crystal	symmetry	case	theory	remark	result
ScMnSi	-	(100) film, about 8 Å thick (on the ordered crystal's own axes), with V for the outermost Mn	PBEsol+DMFT	-	max. long-lived d moment (PM state) 0.592 μB; max. instantaneous d moment 2.045 μB; quasiparticle mass enhancement 1/Z 1.378
PtPd5Cu6	C2/m	Ag substituting for Cu (next to 6 Pd and 2 Pt), 1 in 18	r²SCAN	-	substitutional energy 0.54 eV
HfO8Si2Zr	I-4	-	PBEsol	-	ε∞ (isotropic average) 4.462; zero-frequency electronic refractive index (directional average) 2.112; optical anisotropy Δn (ne − no) -0.015
indium gallium nitride InGa2N3	Pmn21	Cd substituting for In (Cd_In), 1/4 substitution	HSE06	-	calculated gap between the highest occupied and lowest unoccupied levels 0.000 eV
CoNi2Al2	R-3m	-	r²SCAN	-	electronic density of states near the Fermi level (within about 0.2 eV) 0.563 states/eV per atom; spin polarization around the Fermi energy 3.29 %; maximum local spin moment 1.381 μB
barium thorium silver selenide Ba2ThAg2Se5	C2/m	(100)-oriented surface, 12.7 Å thick layer	PBEsol	-	calculated minimum direct energy gap 1.190 eV
PdAuIn2	P-3m1	(10-10) surface, 3.6 Å film	r2SCAN+SOC	doubtful	electronic density of states near the Fermi level (within about 0.2 eV) 0.451 states/eV per atom
GeSi2Sn3	Cm	neutral Sn on the Ge site (Sn_Ge) (next to 1 Si and 3 Sn), relative to the pure elements, supercell of 36 atoms	LAK	doubtful: it includes the strain energy of another functional's geometry	ΔEf 0.48 eV
titanium manganese cobalt arsenide TiMn2Co6As6	R-3	-	r²SCAN	-	electronic density of states near the Fermi level (within about 0.4 eV) 0.671 states/eV per atom; spin polarization around the Fermi energy -12.87 %; maximum local spin moment 3.959 μB; ΔE_mix vs. P-3m1 TiCo2As2 and P-3m1 MnCo2As2 0.903 meV/atom
Mg2B	P-3m1	C substituting for B, 1 in 18	r²SCAN	-	electronic density of states near the Fermi level (within about 0.4 eV) 0.278 states/eV per atom
CaCoF4	I41/a	(001) surface, 10.9 Å film	MACE-MPA-0 (machine-learned potential)	-	surface energy 0.47 J/m^2
monoclinic Bi2Rh(010) surface	-	10.2 Å thick layer	WC	doubtful: it includes the strain energy of another functional's geometry	surface energy 0.91 J/m^2
Al2Mg2S2Se3	-	neutral missing Se atom (v_Se) (6-fold site) in a sheet, 36-atom host supercell	GAM	-	calculated width of the largest electronic gap close to EF 0.675 eV; calculated gap between the highest occupied and lowest unoccupied levels 0.092 eV
Ba3SnN	P63/mmc	(11-20) surface, 15.1 Å film	r2SCAN+SOC	doubtful: it includes the strain energy of another functional's geometry	surface energy 0.50 J/m^2
NiHgF6	R-3	neutral Li interstitial, 32-atom cell	DD-r2SCANH	-	calculated width of the largest electronic gap close to EF 1.715 eV; calculated gap between the highest occupied and lowest unoccupied levels 0.527 eV; cell spin magnetic moment 1 μB; maximum local spin moment 0.512 μB
CGaTi2 MAX phase	P63/mmc	F substituting for C (F_C), 1/8 substitution	r²SCAN	-	electronic density of states near the Fermi level (within about 0.4 eV) 0.403 states/eV per atom
lanthanum palladium telluride LaPd6Te2	I4mm	(100)-oriented surface, 8.2 Å thick layer	BEEF-vdW	doubtful: it includes the strain energy of another functional's geometry	surface energy 0.85 J/m^2
GeSi5	Pmn21	N substituting for Ge (N_Ge), 1/4 substitution	SCAN+rVV10	doubtful: it includes the strain energy of another functional's geometry	substitutional energy 1.12 eV
ScZr4Ru5 intermetallic	P4/mmm	(110)-oriented surface, 4.6 Å thick layer	r²SCAN	-	work function Φ 4.07 eV
magnesium palladium arsenide MgPd4As2	P1	neutral missing As atom (v_As) (site 4 of 4), 28-atom host supercell	vdW-DF3-opt1	-	electronic density of states near the Fermi level (within about 0.4 eV) 0.407 states/eV per atom
ScAsS3	Pnma	Sn substituting for As, 1 in 8	LDA	doubtful: the moment doesn't fit the electron count, so bands are partly filled on this k-mesh	cell spin magnetic moment 0.742 μB; maximum local spin moment 0.198 μB
PdNi3Ga3Al intermetallic	R3	neutral C in an interstitial position (C_i), relative to the pure elements, supercell of 32 atoms	MS1	doubtful: it includes the strain energy of another functional's geometry	ΔEf 3.28 eV
YPdGa2 intermetallic	Cmcm	(010)-oriented surface, 5.0 Å thick layer	PBEsol	-	work function Φ 3.47 eV
orthorhombic barium orthosilicate	-	Bi substituting for Si (Bi_Si), 1/4 substitution	r2SCAN+rVV10	-	cell spin magnetic moment 1 μB; maximum local spin moment 0.333 μB